Simulation summary

CHNHC on Ru(101̄1) / r2SCAN+rVV10//rev-vdW-DF2 (remark: the same calculation in rev-vdW-DF2 missed its lab check) / formation energy (against CH4(g), NH3(g) and H2(g)) 2.22 eV
self-trapped holes (a peroxide at charge +2) in amorphous InGaZnO4 (cooled at 270 K/ps), on atoms within a few Å of an O site at the top of the valence band, originally bonded to Ga at 1.86 Å, Zn at 1.93 Å, In at 2.09 Å, Fermi level at the conduction band minimum, against the perfect film / DFT (r2SCAN) (remark: a learned potential made the glass; not checked against measurements, and a related check on crystals missed; a single hole may be bound too weakly; one site in one model; the holes would rather be in the valence band) / formation energy (charge +1) 1.55 eV
CH adsorbed on CHC-precovered Rh(111) with 3.0 CHC per nm², 1.01 nm² of surface per periodic cell / rev-vdW-DF2 (remark: this method missed its lab check on clean surfaces) / formation energy (against CH4(g) and H2(g)) 0.76 eV / change in adsorption energy from the clean surface (positive if weaker) 0.17 eV
adsorbed MoO(acac) on the molybdenum (110) surface, acac: acetylacetonate / RPBE//rev-vdW-DF2 (remark: the same calculation in rev-vdW-DF2 missed its lab check) / formation energy (against Mo(s), CH4(g), H2O(g) and H2(g)) 4.31 eV
atomic Ir adsorbed on Ir(111) precovered with 3.9 CO per nm², 1.03 nm² of surface per periodic cell / optB88-vdW//rev-vdW-DF2 (remark: the same calculation in rev-vdW-DF2 missed its lab check on clean surfaces) / formation energy (against Ir(s)) 2.13 eV / change in adsorption energy from the clean surface (positive if weaker) 0.40 eV